We ran r²SCAN on HSE06 geometries on a vacancy of O in monoclinic HfO2 in P21/c (charge +1, spin 1/2, on the O site with 3 Hf at a mean 2.08 Å, about C1 symmetry, nucleus: O with 4 Hf at 2.11 to 2.29 Å, 6.03 Å from the atom with the most spin) (remark: in a test radical the isotropic part was over 25% off the all-electron value) and found that its a_iso(¹⁷O) is -14.7 MHz and its uniaxial hyperfine constant b of the oxygen-17 nucleus (A∥ = a + 2b) is -1.61 MHz. We ran DD-PBE0 on HSE06 geometries on a Sn–O defect pair (Sn_Si–O_i) in α-quartz O2Si (charge +2, spin 1, about C1 symmetry, nucleus: O with 2 Si at 1.61 to 1.62 Å, 2.82 Å from the atom with the most spin) and found that its a_iso(¹⁷O) is -1.03 MHz, its uniaxial hyperfine constant b of the oxygen-17 nucleus (A∥ = a + 2b) is -1.01 MHz, its oxygen-17 quadrupole coupling constant (QCC) is -5.48 MHz and its Voronoi spin population of the atom is 0.007 electrons.